compound; case; method; remark; result
amorphous SiO2 with 4.1 OH per nm²; inhibitor layer of (dimethylamino)dimethyl(octyl)silane (bound by SiMe2(nOct)(NMe2) + H* → SiC10H23* + C2H7N), 1.45 nm² cell; HSE06-D3(BJ)//r2SCAN+rVV10; "r2SCAN+rVV10 missed its lab check on layers' densities and losses; one patch of a glass that a learned potential made; the slab has a lower form"; saturation density of molecules, until sites are exhausted or further molecules bind over 0.6 eV more weakly than the first 2.8 molecules per nm²
amorphous Si3N4 with 4.3 NH2 and 4.3 NH per nm²; inhibitor layer of acetic acid (bound by AcOH + NH2* → C2H3O2* + NH3), 1.16 nm² cell; r2SCAN+rVV10; "this method missed its lab check on layers' densities and losses; one patch of a glass that a learned potential made; the slab has a lower form"; saturation density of molecules, until sites are exhausted or further molecules bind over 0.6 eV more weakly than the first 4.3 molecules per nm²
NiSi(010) (bare, space group Pnma, shortest axis b); inhibitor layer of butanethiol (bound by BuSH → C4H9S* + H*), 1.13 nm² supercell; rev-vdW-DF2//r2SCAN+rVV10; "r2SCAN+rVV10 missed its lab check on layers' densities and losses; the slab has a lower form"; saturation density of molecules, until sites are exhausted or further molecules bind over 1.6 eV more weakly than the first 4.4 molecules per nm²
pristine Cu(111); inhibitor layer of 1,3-diisopropylimidazol-2-ylidene (bound by IiPr → IiPr*), 1.48 nm² supercell; optB88-vdW//r2SCAN+rVV10; r2SCAN+rVV10 missed its lab check on layers' densities and losses; saturation density of molecules, until sites are exhausted or further molecules bind over 0.5 eV more weakly than the first 1.3 molecules per nm²
amorphous Ta2O5 with 4.7 OH per 100 Å² of surface; inhibitor layer of acetylacetone (enol) (bound by Hacac + OH* → C5H7O2* + H2O), 1.27 nm² supercell; HSE06-D3(BJ)//r2SCAN+rVV10; "r2SCAN+rVV10 missed its lab check on layers' densities and losses; one patch of a glass that a learned potential made; the slab has a lower form"; saturation density of molecules, until sites are exhausted or further molecules bind over 1.0 eV more weakly than the first 3.1 molecules per nm²
pristine Ru(0001); inhibitor layer of (diethylamino)trimethylsilane (bound by SiMe3(NEt2) → SiC7H18N* + ½ H2), 1.57 nm² supercell; optB88-vdW//r2SCAN+rVV10; r2SCAN+rVV10 missed its lab check on layers' densities and losses; saturation density of molecules, until sites are exhausted or further molecules bind over 1.0 eV more weakly than the first 1.9 molecules per nm²
pristine Co(0001); inhibitor layer of 3-hexyne (bound by hexyne → C6H9* + ½ H2), 1.47 nm² supercell; RPBE//r2SCAN+rVV10; r2SCAN+rVV10 missed its lab check on layers' densities and losses; saturation density of molecules, until sites are exhausted or further molecules bind over 2.0 eV more weakly than the first 2.7 molecules per nm²
amorphous HfO2 with 6.7 OH per 100 Å² of surface; inhibitor layer of trimethylamine (bound by NMe3 → NMe3*), 1.19 nm² supercell; rev-vdW-DF2//r2SCAN+rVV10; "r2SCAN+rVV10 missed its lab check on layers' densities and losses; one more molecule would fit; one patch of a glass that a learned potential made; this layer may not form"; saturation density of molecules, until sites are exhausted or further molecules bind over 0.5 eV more weakly than the first 2.5 molecules per nm²
amorphous Al2O3 with 7.2 OH per 100 Å² of surface; inhibitor layer of 1,3-diisopropylimidazol-2-ylidene (bound by IiPr → IiPr*), 1.11 nm² supercell; rev-vdW-DF2//r2SCAN+rVV10; "r2SCAN+rVV10 missed its lab check on layers' densities and losses; one more molecule would fit; one patch of a glass that a learned potential made; the slab has a lower form"; saturation density of molecules, until sites are exhausted or further molecules bind over 0.5 eV more weakly than the first 0.9 molecules per nm²
hydroxylated (0001) surface of hexagonal La2O3 with 10.0 OH groups per nm²; inhibitor layer of aniline (bound by aniline + OH* → C6H6N* + H2O), 1.20 nm² supercell; rev-vdW-DF2//r2SCAN+rVV10; "r2SCAN+rVV10 missed its lab check on layers' densities and losses; sensitive to the site; the full layer is unfavourable at 200 °C and 100 Pa; the slab has a lower form"; saturation density of molecules, until sites are exhausted or further molecules bind over 0.6 eV more weakly than the first 3.3 molecules per nm²
bare W(110); inhibitor layer of 1-octanethiol (bound by OctSH → C8H17S* + ½ H2), 1.48 nm² cell; RPBE//r2SCAN+rVV10; r2SCAN+rVV10 missed its lab check on layers' densities and losses; saturation density of molecules, until sites are exhausted or further molecules bind over 2.0 eV more weakly than the first 6.1 molecules per nm²
native cobalt oxide, modelled as wurtzite CoO(0001) with 5.7 bridging OH/nm²; inhibitor layer of butylphosphonic acid (bound by BuPO3H2 → PC4H10O3* + H*), 1.40 nm² supercell; rev-vdW-DF2//r2SCAN+rVV10; "r2SCAN+rVV10 missed its lab check on layers' densities and losses; some protons have moved; this method nearly closes the oxide's gap"; saturation density of molecules, until sites are exhausted or further molecules bind over 1.3 eV more weakly than the first 2.8 molecules per nm²
pristine Mo(110); inhibitor layer of 1-octanethiol (bound by OctSH → C8H17S* + ½ H2), 1.54 nm² supercell; RPBE//r2SCAN+rVV10; r2SCAN+rVV10 missed its lab check on layers' densities and losses; saturation density of molecules, until sites are exhausted or further molecules bind over 2.0 eV more weakly than the first 4.6 molecules per nm²
bare TiN(100); inhibitor layer of 1-hexyne (bound by BuCCH → C6H9* + ½ H2), 1.78 nm² cell; RPBE//r2SCAN+rVV10; "r2SCAN+rVV10 missed its lab check on layers' densities and losses; its electronic state is in doubt; the full layer is unfavourable at 200 °C and 100 Pa"; saturation density of molecules, until sites are exhausted or further molecules bind over 0.5 eV more weakly than the first 5.0 molecules per nm²
Cu2O(100) with 5.6 bridging OH per nm² (a model of copper's native oxide); inhibitor layer of trimethoxy(propyl)silane (bound by Si(nPr)(OMe)3 + H* → SiC5H13O2* + CH4O), 1.43 nm² cell; HSE06-D3(BJ)//r2SCAN+rVV10; "r2SCAN+rVV10 missed its lab check on layers' densities and losses; this layer may not form"; saturation density of molecules, until sites are exhausted or further molecules bind over 0.5 eV more weakly than the first 2.1 molecules per nm²
(2×1)-reconstructed Si(100) with each dimer capped by one OH and one H (OH groups all on the same side of the row); inhibitor layer of (dimethylamino)trimethylsilane (bound by SiMe3(NMe2) + H* → SiC3H9* + C2H7N), 1.18 nm² supercell; ωB97M-V//r2SCAN+rVV10; r2SCAN+rVV10 missed its lab check on layers' densities and losses; saturation density of molecules, until sites are exhausted or further molecules bind over 0.5 eV more weakly than the first 3.4 molecules per nm²
clean (001) surface of C54-TiSi2; inhibitor layer of butanal (bound by butanal → C4H7O* + H*), 1.57 nm² supercell; RPBE//r2SCAN+rVV10; "r2SCAN+rVV10 missed its lab check on layers' densities and losses; the slab has a lower form"; saturation density of molecules, until sites are exhausted or further molecules bind over 1.4 eV more weakly than the first 3.2 molecules per nm²